Computed values

When the reaction CHNH* → CH* + NH* on Ru(10-11) is calculated with r2SCAN+rVV10//rev-vdW-DF2 (remark: the same calculation in rev-vdW-DF2 missed its lab check), the forward barrier E_a,fwd, referenced to the adsorbed reactant is 0.98 eV.
When the reaction Mo(N(CH3)2)4* → Mo(N(CH3)2)3* + N(CH3)2* on Si-terminated hexagonal MoSi2(10-11) is calculated with RPBE//rev-vdW-DF2 (remark: the saddle has no imaginary mode on a rigid slab; further bonds break past the saddle; the reactant is unbound in this method, so this means little), the forward barrier E_a,fwd, referenced to the adsorbed reactant is 0.03 eV.
We ran optB88-vdW//rev-vdW-DF2 on the reaction Ir(EtCp)(cod)* → Ir(cyclo[C(CHCH3)CHCHCHCH])(cod)* + H* on Ir(111) precovered with 5.6 NH per nm² (1.61 nm² cell, cod: 1,5-cyclooctadiene) (remark: the same calculation in rev-vdW-DF2 missed its lab check on clean surfaces' barriers; the layer has a lower arrangement that the search missed; the layer rearranges into a lower form than its reference; the search may have missed a lower arrangement of the layer) and found that its forward barrier E_a,fwd, referenced to the adsorbed reactant is 1.52 eV and its apparent activation energy relative to the gas-phase reactant is 0.15 eV.
When MoO₃* → MoO₂* + O* on Mo(111) is calculated with r2SCAN+rVV10//rev-vdW-DF2 (remark: the same calculation in rev-vdW-DF2 missed its lab check), the forward barrier E_a,fwd, referenced to the adsorbed reactant is 0.75 eV and the apparent activation energy relative to the gas-phase reactant is -7.61 eV.
When the dissociation of adsorbed CHCHCHCC into adsorbed CCHCHCC and H on Mo/N-terminated β-Mo₂N(001) is calculated with RPBE//rev-vdW-DF2, the forward barrier E_a,fwd, referenced to the adsorbed reactant is 0.96 eV.
We ran rev-vdW-DF2 on Al(CH₃)* → Al* + CH₃* on Rh(211) (remark: this method missed its lab check) and found that its forward barrier E_a,fwd, referenced to the adsorbed reactant is 0.35 eV.
When decomposition of adsorbed CH₂C to adsorbed CH₂ and adsorbed atomic carbon on Al/Sc-terminated Al₃Sc(111) is calculated with optB88-vdW//rev-vdW-DF2 (remark: the same calculation in rev-vdW-DF2 missed its lab check), the forward barrier E_a,fwd, referenced to the adsorbed reactant is 1.66 eV.